When an In atom (bonded to 6 O; 3.92 Å from the defect) at an O vacancy holding one H (charge +1; as H on metal; the missing O was bonded to 3 In; nearest metals In at 2.2 Å, In at 2.5 Å, In at 2.6 Å, In at 2.8 Å and Ga at 3.0 Å) in amorphous In-Ga mixed oxide with a molar In-to-Ga ratio of 3:1 is calculated with r2SCAN (remark: not checked against measurements; a learned potential made the glass; without the cell's charged background, about 0.2 eV higher per unit of positive charge; with the core hole its sign may differ), the initial-state ΔBE(In 1s) vs. the In mean in the defect-free film is -0.01 eV and the ΔE_B(In 1s, initial state) with respect to the same site in the defect-free cell is 0.24 eV. We ran transition-state theory on RPBE//r²SCAN+rVV10 on the etch step Br2(g) → Br (on a further Si and a further Si) + Br (on a further Si), with the surface's Si-Si parted (the first reaction of Br2 near the Si-Si back bond of (*Si)2SiBr2; once the site has reacted with 1 HBr) on silicon (100) surface in the 2×1 reconstruction with one hydrogen atom at each end of every dimer (1.18 nm² supercell) (remark: r2SCAN+rVV10 missed its lab check on barriers; a lower path may exist; another bond may react more easily) and found that its log₁₀[r(1 Torr, 25 °C)/s⁻¹] for reaction from the gas phase (r per free site) is -12.7, its log₁₀[r(1 Torr, 250 °C)/s⁻¹] for reaction from the gas phase (r per free site) is -6.5 and its log₁₀[r(1 Torr, 600 °C)/s⁻¹] for reaction from the gas phase (r per free site) is -3.0. When an isolated slab with 6 metal-atom layers built from bulk ferroelectric Pca21 ZrO₂ in the (010) orientation (polar axis along c, 2×1 supercell, clean surfaces, 2 Al substituting for Zr in the second cation layer, 1 O vacancy, both per 54 Å² supercell) is calculated with r²SCAN+rVV10 (remark: not checked against measurements), the E_sol(Al) w.r.t. α-Al₂O₃ and monoclinic ZrO₂ is 0.586 eV per Al and the doping-induced change in the vacuum level difference (dopant-side surface minus opposite surface) is -0.44 eV. We ran HSE06-D3(BJ)//r²SCAN+rVV10 on the reaction O-SiH2(NHtBu)* + HCOOH → O-SiH2(O2CH)* + tBuNH2 (co-reactant's ligand exchange; following O-H* + SiH2(NHtBu)2 → O-SiH2(NHtBu)* + tBuNH2; the grafted Si is bonded to one O of the surface) on α-cristobalite SiO2(101) with 4.9 single silanols per nm² (1.63 nm² cell) (remark: r2SCAN+rVV10 missed its lab check on barriers; a barrierless path may exist; a higher saddle may lie on the way; a lower path may exist; the by-product is still bonded; the saddle covers only a later part of the step; the saddle covers only part of the step) and found that its activation barrier for the reverse reaction, starting from the adsorbed products is 0.02 eV. When an O atom (of a hydroxyl; neighbours Zn at 1.99 Å (which has 4 O), Zn at 2.07 Å (4 O), In at 2.17 Å (5 O); H at 1.022 Å; 1.02 Å from the defect) at interstitial H (charge +1; as a hydroxyl; nearest metals Zn at 2.4 Å, Zn at 2.5 Å, Zn at 2.5 Å, Zn at 2.6 Å and In at 2.7 Å) in amorphous In-Zn mixed oxide with a molar In-to-Zn ratio of 1:5 (broadening of 1 eV, energy axis shifted so the ZnO peak matches experiment) is calculated with LAK with a full core hole on r²SCAN geometries (remark: not checked against measurements; a learned potential made the glass), the oxygen K-edge photoabsorption cross section at peak 1 of 3 is 0.87 Mb, the X-ray absorption cross-section σ at the 2nd of 3 O K-edge peaks is 1.56 Mb and the peak absorption cross section σ_peak at the oxygen K edge (3rd peak out of 3) is 0.50 Mb. We ran LAK on r²SCAN geometries on an O atom (bonded to 2 In and 1 Ga; to 3 In and 1 Ga without the defect; 1.53 Å from the defect) at interstitial H (charge +1; as a hydroxyl; nearest metals Ga at 2.3 Å, In at 2.4 Å, In at 2.6 Å, Ga at 2.7 Å and In at 2.9 Å) in amorphous In-Ga mixed oxide with a molar In-to-Ga ratio of 1:2 (remark: such values missed their lab check; a learned potential made the glass) and found that its ¹⁷O quadrupole coupling C_Q (eQV_zz/h) is 3.45 MHz. We ran r2SCAN on an O atom (bonded to 3 In; 3.27 Å from the defect) at interstitial H (charge +1; as a hydroxyl; nearest metals In at 2.4 Å, In at 2.6 Å, Zn at 2.8 Å, In at 2.8 Å and In at 2.8 Å) in amorphous In-Zn oxide (In:Zn = 5:1) (remark: not checked against measurements; a learned potential made the glass; without the cell's charged background, about 0.2 eV higher per unit of positive charge; with the core hole its sign may differ) and found that its initial-state ΔBE(O 1s) vs. the O mean in the defect-free film is -0.30 eV and its ΔE_B(O 1s, initial state) with respect to the same site in the defect-free cell is 0.14 eV. When perovskite BaZrO3 with 2 Bi for Ba and 1 Ba vacancy in 8 formula units (lowest arrangement found, stress-free, space group P4mm) is calculated with HSE06 on r²SCAN+rVV10 geometries (remark: not checked against measurements), the calculated band gap E_g is 5.0 eV. We ran r²SCAN+rVV10 on the reaction Si-H + HCl → Si-Cl + H2 of one molecule with one Si-H bond in Si₄₆N₃₂C₂₆H₂₈ model of a-SiCN:H at 21 at% H (at one 1.49 Å bond picked for a low transition state, with the attacked Si bonded to 1 H and 3 C, and the leaving H to 1 Si, with the molecule beside it, before it reacts) (remark: the glass is a bond-switching model) and found that its Bader effective charge of the Si being attacked is 2.73 e, its Bader charge on the leaving H atom is -0.65 e, its q_Bader(Cl of the molecule) is -0.42 e and its net atomic charge of the transferred H from Bader analysis is 0.34 e. When an O atom (neighbours Ga at 1.82 Å (which has 4 O), Zn at 1.97 Å (5 O), In at 2.13 Å (6 O)) in a-InGaZnO (In:Ga:Zn = 3:2:1) (pristine structure from quench run 2, 1 eV line broadening, absolute energy scale set by the measured peak of ZnO) is calculated with r²SCAN with a full core hole (remark: such values missed their lab check; a learned potential made the glass), the oxygen K-edge photoabsorption onset (defined by σ reaching 0.25 Mb) is 532.12 eV, the center of mass of the O K-edge XAS spectrum between 528 and 548 eV is 538.33 eV, the O K-edge XAS peak position (1st of 2 peaks) is 534.7 eV and the absorption peak position E_peak at the O K edge (peak 2 of 2) is 538.1 eV. We ran r2SCAN on an In atom (bonded to 6 O; 3.51 Å from the defect) at an O vacancy (charge +2; the missing O was bonded to 2 In and 1 Ga; nearest metals In at 2.5 Å, Ga at 2.6 Å, In at 2.6 Å, In at 3.2 Å and In at 3.5 Å) in a-InGaZnO (In:Ga:Zn = 4:1:1) (remark: such values missed their lab check, which had only other elements; a learned potential made the glass) and found that its ¹¹⁵In quadrupole coupling C_Q (eQV_zz/h) is 94 MHz and its η (EFG) is 0.13. When an ordered monolayer of C6H6O (R-OH → RO* + ½ H2, R = phenyl) on bare (110)-oriented molybdenum surface (molecular coverage 3.58 nm⁻², 1 per periodic cell) is calculated with rev-vdW-DF2 (remark: not checked against measurements; a ring has leant over, and binds through its carbons), the reaction energy per molecule relative to the uncoated surface and gas-phase molecules (negative = favorable) is -1.98 eV and the areal reaction energy ΔE/A (uncoated surface and gas as reference, ΔE < 0 favorable) is -7.1 eV/nm².